Simulation summary

When the ligand transfer F* + CCl4 → Cl* + CFCl3, which hands Cl to the added Al atom (originally bonded to 5 F) on α-AlF₃(01-12) with one extra AlF₃ formula unit (surface unit cell of 1.92 nm²) is calculated with transition-state theory on HSE06-D3(BJ)//r²SCAN+rVV10 (remark: r2SCAN+rVV10 missed its lab check on barriers; a higher saddle may lie on the way; the barrier may be largely the molecule's release from another site), the log10 of the rate of crossing the barrier in s⁻¹ (from the gas at 1 Torr, per free site, 150 °C) is -8.6, the log10 of the rate of crossing the barrier in s⁻¹ (from the gas at 1 Torr, per free site, 250 °C) is -6.6, the log10 of the rate of crossing the barrier in s⁻¹ (from the gas at 1 Torr, per free site, 350 °C) is -5.1, the log10 of the rate constant of crossing the barrier in s⁻¹ (from the adsorbed state, 150 °C) is -3.8, the log10 of the rate constant of crossing the barrier in s⁻¹ (from the adsorbed state, 250 °C) is -0.6 and the log10 of the rate constant of crossing the barrier in s⁻¹ (from the adsorbed state, 350 °C) is 1.7.

We ran r²SCAN molecular dynamics on the recoil ejection of F from the surface of initially bare Al(110), then modified (added F: 26.7 per nm²) (kick along the outward normal to the F atom, which has 2 F-Al bonds to the surface and is outermost, 0.90 nm² cell at 0 K, one trajectory after a recoil of 9.202 eV) and found that its magnetic moment within the F's atomic spheres (at 5.72 fs) is 0.00 μB, its magnetic moment within the F's atomic spheres (at 12.21 fs) is 0.00 μB, its magnetic moment within the F's atomic spheres (at 18.61 fs) is 0.00 μB, its magnetic moment within the F's atomic spheres (at 27.78 fs) is 0.20 μB, its magnetic moment within the F's atomic spheres (at 38.74 fs) is 0.34 μB and its magnetic moment within the F's atomic spheres (at 49.13 fs) is 0.41 μB.

We ran a mean-field microkinetic model on r²SCAN+rVV10//rev-vdW-DF2 (worse than guessing on published processes) on a thermal ALD process for TiSi₂ with a TiCl₄ dose, then a SiH₂I₂ dose, on Si/Ti-terminated C54-TiSi₂(131) (cell axes a < b < c) (doses: 10 Pa for 2 s then 100 Pa for 10 s, with 5 s purges) (remark: this model missed its lab check; some by-products' volatility is assumed; no growth of TiSi2; that may be false, as this functional puts deposition too far uphill) and found that its net Si growth per cycle (400 °C) is 0.00 atoms/nm² and its net Ti growth per cycle (400 °C) is 0.00 atoms/nm².

We ran harmonic transition-state theory on RPBE//rev-vdW-DF2 on the reaction Si(CH3)3(OCH(CH2N(CH3)2)(CH3))* → dmap* + Si(CH3)3* on Ni(111) (dmap: 1-dimethylamino-2-propoxide) (remark: the reactant is unbound in this method, so this means little) and found that its log10 of the forward rate constant in s⁻¹ (200 °C) is -11.5, its log10 of the forward rate constant in s⁻¹ (300 °C) is -7.5 and its log10 of the forward rate constant in s⁻¹ (400 °C) is -4.7.

When K diffusing interstitially in zinc-blende GaAs (path: the lowest for long-range travel, charge +1) is calculated with r²SCAN (remark: this method missed its lab check), the lowest principal value of the saddle's elastic dipole less the ground state's orientation average (positive if it expands the crystal) is -5.2 eV, the middle principal value of the saddle's elastic dipole less the ground state's orientation average (positive if it expands the crystal) is -3.9 eV and the highest principal value of the saddle's elastic dipole less the ground state's orientation average (positive if it expands the crystal) is 13.3 eV.

We ran harmonic transition-state theory on r²SCAN+rVV10//rev-vdW-DF2 on the reaction Co(CO)3(NO)* → Co(CO)2(NO)* + CO* on Co(0001) (remark: the same calculation in rev-vdW-DF2 missed its lab check on barriers; a ligand is bound by another atom than usual; its magnetic state may differ from rev-vdW-DF2's; the barrier may be far too high, as the top wasn't joined to the reactant; it probably has a faster way to split; no saddle, as the path falls straight to the products) and found that its log10 of the backward rate constant in s⁻¹ (300 °C, per site at unit coverages) is 9.4.

When interstitial P in zinc-blende InP (F-43m) (charge -1, C2 symmetry) is calculated with PBEsol at r²SCAN's lattice (remark: may depend on the cell's size and k-points), the bond length P-P (at the defect) is 2.202 Å.

We ran DD-PBE0 on HSE06 geometries on the Mg-B pair (Mg_Al–B_Al) in wurtzite AlN (P6₃mc) (charge 0, spin 1/2, about Cs symmetry, nucleus: Al with 4 N at 1.89 to 1.90 Å, 4.6 Å from the atom with the most spin, mean of 2 alike) and found that its quadrupole coupling eQVzz/h of ²⁷Al is 1.03 MHz and its net spin on the atom (in its Voronoi cell) is 0.004 electrons.

When a C atom (in C2H5OZn; bonded to 2 H, O and C) of the adsorbed product of the step O-ZnEt* + N2O → O-Zn(OEt)* + N2 (earlier: ZnEt2 binds at O-H and loses Et as C2H6) on hydroxylated w-ZnO(0001) with a bridging OH coverage of 5.6 nm⁻² (adsorption density 0.92 nm⁻²) is calculated with r²SCAN on r²SCAN+rVV10 geometries (remark: the slab has an unscreened polarization field; the product may have lower forms), the Bader charge of C (ground state) is 0.63 e, the Bader charge of C (with the core hole, counting its charge) is -0.49 e and the adsorbate's gain of Bader electrons with the core hole (which overstates the charge transfer) is 0.16.

When the gas-phase silylation Ir(cod)Cp + SiH4 → Ir(SiH3)(cod) + CpH (cod: 1,5-cyclooctadiene) is calculated with ωB97X-D3(BJ), the Ir-Si distance (new bond in the first product) is 2.38 Å, the Ir-Si Mayer bond order (new bond in the first product) is 0.93, the Hirshfeld charge on the Ir in the first product is 0.15 e, the H-C distance (new bond in the second product) is 1.11 Å and the H-C Mayer bond order (new bond in the second product) is 0.92.

When polar orthorhombic (Pca21) HfO2 with Ti on 6.25% of the cation sites ((001) film at 0% biaxial strain, one quasi-random Hf30Ti2O64 cell, uniform polarization reversal with oxygen crossing the cation planes, through Pbcm) is calculated with r²SCAN+rVV10, the volume per cation site (at the transition state) is 32.09 Å³ and the theoretical band gap (at the transition state) is 3.52 eV.

We ran rev-vdW-DF2 on the band of the antisymmetric Ru-O stretch of O bonded to Al and three Ru (one mode per cell) at the reacting site after the step AlMe3 → AlMe2* + Me* on Ru(0001), with a quarter layer of O in hcp hollows (2×2) (1.0 nm² cell) (remark: the product may have lower forms) and found that its mean length of the stretching bonds is 2.128 Å.

We ran r²SCAN on a Zn atom (bonded to 5 O; 3.41 Å from the defect) at an O vacancy (charge +2; the missing O was bonded to 1 In, 1 Ga and 2 Zn; nearest metals Zn at 2.1 Å, Zn at 2.3 Å, In at 2.4 Å, Ga at 2.4 Å and Zn at 3.3 Å) in amorphous indium gallium zinc oxide with an atomic ratio of In:Ga:Zn = 2:1:3 (remark: not checked against measurements; a learned potential made the glass; without the cell's charged background, about 0.2 eV higher per unit of positive charge; with the core hole its sign may differ) and found that its initial-state Zn 1s binding-energy shift (relative to its element's mean in the defect-free film) is 0.21 eV and its initial-state Zn 1s binding-energy shift (relative to the same atom without the defect) is 0.32 eV.

When an ordered monolayer of the alkene C8H7F9 (Si-H* + R-CH=CH2 → Si-CH2CH2R*, R = 1H,1H,2H,2H-perfluorohexyl) on Si(111), with one H on each top Si atom (2.23 molecules per nm², 2 per cell) is calculated with rev-vdW-DF2 (remark: this kind of calculation missed its lab check; such tilts were far too large), the mean tilt of the tails from the surface normal is 64 degrees.

When the ligand transfer F* + TiCl4 → Cl* + TiFCl3, which hands Cl to a top Al atom (originally bonded to 3 O and 3 F; already with 2 Cl in place of as many F) on fluorinated (0001)-oriented alpha-phase Al₂O₃, fluorine areal density 15.3×10¹⁴ cm⁻² (surface unit cell of 1.37 nm²) is calculated with r²SCAN+rVV10 (remark: a surface atom is also pulled from its site; the product has a lower form), the zero-point correction to the reaction energy (from the separated reactants to the separated products) is -0.06 eV.

We ran PBEsol ΔSCF on r²SCAN geometries on the Si-S pair (Si_Hf–S_O) in m-HfO₂ (charge 0, on the O site with 4 Hf at 2.14 to 2.25 Å, atom: Hf with 6 O at 2.02 to 2.24 Å and 1 S at 2.50 Å, 2.5 Å from the defect) (remark: such values missed their lab check, which had only other elements; the frozen core may make Hf's shifts 10 to 20% too large) and found that its core-level Hf 4f binding-energy shift (relative to the perfect crystal) is -0.39 eV.